First-principles data

transition-state theory on rev-vdW-DF2 on r2SCAN+rVV10 geometries predicts that one Ar atom on suspended single-layer 1H-MoSe2 with one upper-face Se replaced by O (remark: not checked against measurements; bonds of the sheet break open; new bonds form within the sheet; assumes that the spin changes freely; rough, by a factor of ten or more; no tunnelling) has a log10 of the rate of crossing the barrier through the sheet in s⁻¹ (per opening, from the gas at 1 bar, 25 °C) of -135.4 and a log10 of the rate of crossing the barrier through the sheet in s⁻¹ (per opening, from the gas at 1 bar, 400 °C) of -56.7.
transition-state theory on RPBE-D3(0) on r2SCAN+rVV10 geometries gives a single chlorine atom on a pristine suspended single-layer 1H-WSe2 membrane (remark: not checked against measurements; bonds of the sheet break open; new bonds form within the sheet; the atom probably desorbs more easily than it passes; rough, by a factor of ten or more; no tunnelling) a log10 of the rate of crossing the barrier through the sheet in s⁻¹ (from where it lands, 25 °C) of -107.5 and a log10 of the rate of crossing the barrier through the sheet in s⁻¹ (from where it lands, 400 °C) of -41.4.
transition-state theory on HSE06-D3(BJ) on r2SCAN+rVV10 geometries gives one F atom on free-standing graphene with a six-atom hole (one ring) whose 6 rim atoms are replaced by O (remark: not checked against measurements; an electronic state is unsure; rough, by a factor of ten or more; no tunnelling) a log10 of the rate of crossing the barrier through the sheet in s⁻¹ (from where it lands, 25 °C) of -20.0 and a log10 of the rate of crossing the barrier through the sheet in s⁻¹ (from where it lands, 400 °C) of -1.3.
transition-state theory on r2SCAN+rVV10 gives one He atom on free-standing monolayer 1H-WSe2 with one Se vacancy in the upper face (remark: not checked against measurements; rough, by a factor of ten or more; no tunnelling) a log10 of the rate of crossing the barrier through the sheet in s⁻¹ (per opening, from the gas at 1 bar, 25 °C) of -80.7, a log10 of the prefactor for crossing the barrier through the sheet in s⁻¹ (per opening, from the gas at 1 bar, 25 °C) of 5.5, a log10 of the rate of crossing the barrier through the sheet in s⁻¹ (per opening, from the gas at 1 bar, 400 °C) of -32.1 and a log10 of the prefactor for crossing the barrier through the sheet in s⁻¹ (per opening, from the gas at 1 bar, 400 °C) of 6.1.
transition-state theory on HSE06-D3(BJ) on r2SCAN+rVV10 geometries predicts that a single boron atom on a pristine suspended single-layer 1H-WS2 membrane (remark: not checked against measurements; bonds of the sheet break open; only between two bound sites, not for getting free; rough, by a factor of ten or more; no tunnelling) has a log10 of the rate of crossing the barrier through the sheet in s⁻¹ (from where it lands, 25 °C) of 7.6 and a log10 of the rate of crossing the barrier through the sheet in s⁻¹ (from where it lands, 400 °C) of 10.6.